DFT results

crystal & space group & system & lab value & functional & remark & result \\
\hline
hafnium germanate & P21/c & - & HfGeO4 (I41/a): bulk modulus 242 GPa & DFT (PBEsol) & - & bulk modulus B 224 GPa \\
Al2InGaAs2Sb2 & Pmm2 & - & - & DFT (PBEsol) & - & isotropic shear modulus μ (Hill approximation) 30.55 GPa; Young's modulus (Voigt–Reuss–Hill average) 77.83 GPa; highest phonon frequency at q = 0 for the cell used in the calculation 331.9 cm^-1; energy of mixing ΔE_mix (reference states: In3GaAs2Sb2 and Al3GaAs2Sb2, both in space group Pmm2) 4.677 meV/atom; polycrystalline Poisson's ratio ν (Hill average) 0.274; empirical-model Hv 4.613 GPa \\
ZnGeBr6 & R3 & - & - & PBE+D3(BJ) & doubtful & directionally averaged hole effective mass (harmonic mean) 1.151 m₀ \\
PbSiCTe & R3m & sheet, 1 layer & - & rVV10 & - & average distance from each atom to its closest neighbor 2.166 Å; geometric thickness (center to center of the outermost atoms) 4.249 Å; a-axis lattice constant 3.899 Å \\
VTiO4 & Cmmm & (010) surface, 6.5 Å film & - & DFT (PBE) & - & IP 5.36 eV \\
Th2S3-type titanium sesquioxide & Pnma & - & Ti2O3 (β, R-3c): formation enthalpy -1520.9 kJ/mol, or -3.1526 eV/atom (298 K) & AM05 & doubtful: it includes the strain energy of another functional's geometry & ΔE_f -3.03 eV per atom \\
potassium bismuth sulfide & R-3m & (11-20) surface, 6.2 Å thick & - & HSE06@PBE & - & IP 4.68 eV \\
PbSnSeS2 & - & free-standing 2D crystal & - & SevenNet-0 (machine-learned potential) & doubtful: it includes the strain energy of another functional's geometry & ΔE_f -0.37 eV per atom \\
WMoTe4 & C2/m & - & - & rev-vdW-DF2 & - & ΔE_f -0.16 eV per atom \\
InGaSb2 & P3m1 & (11-20) surface, 9.1 Å thick & - & HSEsol & - & IP 5.20 eV \\
Ga2AlAsSb2 & P3m1 & V_Sb× defect (next to 3 Al and 1 Ga), 24-atom host supercell, chemical potentials taken from the elemental phases & - & MS2 & doubtful: it includes the strain energy of another functional's geometry & E_form 3.39 eV \\
CsCl-type ruthenium aluminide & - & (1 1 0) surface, 8.4 Å thick & - & DFT (PBEsol) & - & average distance from each atom to its closest neighbor 2.568 Å; slab thickness d between the centres of the outermost atoms 6.311 Å; shortest interatomic distance 2.563 Å \\
HgZnSeTe & R3m & Bi_Te defect, 1 out of 7 & - & DFT (PBEsol) & - & a-axis lattice constant 4.249 Å; cell parameter along the c axis 21.69 Å; mean dopant–neighbour distance over the 4 closest atoms 2.754 Å; per-atom volume change ΔV/V_0 -0.279 % \\
reidite (zirconium orthosilicate) & I41/a & - & ZrSiO4 (phase not stated): band gap 6.5 eV & DFT (PBE) & - & theoretical energy band gap 4.17 eV \\
Hf3ZrS8 & P2/m & - & - & PET-OMat-S+D3(BJ) (machine-learned potential) & - & ΔE_f -1.70 eV per atom \\
α-Ta2C & P-3m1 & (10-10) surface, 13.4 Å film & - & DFT (PBEsol) & - & surface energy 3.94 J m⁻² \\